DFT results

According to PBEsol, the band of the Si-H stretch of SiH bonded to three Si (one mode per cell) at the reacting site after the step SiH4(g) → SiH3* + H* (at the two atoms of one dimer (bare Si and bare Si)) on clean, 2×1-reconstructed (001) face of silicon (slab model with a cell area of 2.4 nm²) (remark: not checked against measurements; the product may have lower forms; rough, from few k-points) has an IR intensity per cell summed over both in-plane directions of 10 km/mol.